Relaxed structures from a DFT study of Ti substituting for Si at the coincidence interface of C54 TiSi2(001) with Ru(0001)

They can include metastable forms and reference structures, such as a clean host or a free molecule. Learned potentials proposed many of the starting structures, and made any amorphous part.

A slab (Ru48Si55Ti29), relaxed in r2SCAN with the first 24 atoms held:
132
Lattice="9.5153 0 0 4.7153 8.2648 0 0 0 34.15" pbc="T T F"
Ru 4.803 2.753 12.722
Ru 9.56 2.753 12.722
Ru 7.16 6.886 12.722
Ru 11.917 6.886 12.722
Ru 0.071 0.02 12.765
Ru 4.828 0.02 12.765
Ru 2.451 1.391 12.802
Ru 7.209 1.391 12.802
Ru 2.429 4.152 12.765
Ru 7.186 4.152 12.765
Ru 4.808 5.523 12.802
Ru 9.566 5.523 12.802
Si 1.7 2.829 14.694
Si 6.458 2.829 14.694
Si 4.114 4.127 14.698
Si 8.872 4.127 14.698
Si 4.057 6.962 14.694
Si 8.815 6.962 14.694
Si 6.471 8.259 14.698
Si 11.229 8.259 14.698
Ti 4.128 1.396 14.869
Ti 8.885 1.396 14.869
Ti 6.485 5.529 14.869
Ti 11.243 5.529 14.869
Ti 11.93 6.901 4.783
Ru 6.373 0.091 6.448
Ru 4.1 6.898 6.448
Ru 4.049 1.393 6.499
Ru 8.796 1.399 6.496
Ru 1.632 2.779 6.498
Ru 6.391 2.756 6.498
Ru 4.029 4.124 6.496
Ru 8.794 4.127 6.497
Ru 11.102 5.437 6.453
Ru 6.388 5.538 6.5
Ru 8.749 6.899 6.495
Ru 6.382 8.251 6.497
Ru 0.071 0.028 8.535
Ru 4.817 0.003 8.536
Ru 2.445 1.389 8.526
Ru 7.217 1.396 8.536
Ru 4.822 2.754 8.527
Ru 9.578 2.772 8.525
Ru 2.446 4.139 8.537
Ru 7.189 4.145 8.527
Ru 4.8 5.504 8.536
Ru 9.549 5.531 8.535
Ru 7.164 6.896 8.526
Ru 11.932 6.895 8.527
Ru 1.666 0.008 10.62
Ru 6.418 0.01 10.61
Ru 4.024 1.386 10.638
Ru 8.782 1.382 10.65
Ru 1.64 2.764 10.62
Ru 6.398 2.768 10.62
Ru 4.02 4.139 10.63
Ru 8.777 4.138 10.62
Ru 6.385 5.515 10.639
Ru 11.14 5.516 10.633
Ru 4.003 6.898 10.611
Ru 8.755 6.896 10.631
Si 0.666 0.798 16.948
Si 5.423 0.797 16.946
Ti 10.113 3.548 16.919
Ti 5.359 3.551 16.913
Si 3.022 4.928 16.946
Si 7.782 4.931 16.949
Ti 7.717 7.682 16.918
Ti 12.473 7.68 16.912
Si 2.933 2.162 16.959
Si 7.691 2.162 16.956
Si 5.293 6.295 16.957
Si 10.049 6.292 16.96
Si 3.046 0.807 19.088
Si 7.807 0.804 19.074
Si 5.33 2.154 19.068
Si 10.089 2.151 19.082
Ti 2.987 3.546 19.085
Ti 7.748 3.543 19.085
Si 5.404 4.94 19.075
Si 10.158 4.941 19.085
Si 7.693 6.281 19.079
Si 12.449 6.284 19.069
Ti 5.351 7.676 19.085
Ti 10.106 7.678 19.085
Si 4.165 0.076 21.219
Si 8.922 0.081 21.21
Ti 1.808 1.477 21.226
Ti 6.565 1.477 21.194
Si 4.212 2.873 21.21
Si 8.97 2.877 21.219
Si 6.518 4.212 21.211
Si 11.276 4.21 21.218
Ti 4.166 5.609 21.203
Ti 8.923 5.609 21.227
Si 6.574 7.008 21.218
Si 11.332 7.007 21.212
Si 6.53 0.087 23.324
Ti 4.191 1.484 23.336
Ti 8.945 1.471 23.336
Si 6.605 2.865 23.324
Si 4.125 4.214 23.331
Ti 6.545 5.605 23.335
Ti 11.305 5.613 23.335
Si 4.21 7.003 23.332
Si 1.814 0.073 23.367
Si 1.805 2.879 23.368
Si 8.909 4.222 23.386
Si 8.941 6.995 23.387
Ti 5.348 3.536 25.442
Ti 12.502 7.682 25.443
Si 0.632 0.786 25.467
Si 5.394 0.842 25.478
Si 7.741 2.111 25.478
Si 2.987 2.167 25.467
Si 7.665 4.866 25.47
Si 2.983 4.984 25.508
Si 5.352 6.233 25.508
Si 10.186 6.352 25.471
Ti 10.119 3.577 25.554
Ti 7.732 7.641 25.555
Si 8.925 5.61 27.328
Si 7.949 0.713 27.638
Si 3.014 0.937 27.563
Si 10.12 2.016 27.564
Si 5.185 2.242 27.639
Ti 7.647 3.415 27.612
Ti 2.905 3.583 27.563
Si 5.379 4.901 27.632
Si 12.47 6.315 27.631
Ti 5.428 7.635 27.563
Ti 10.203 7.804 27.613
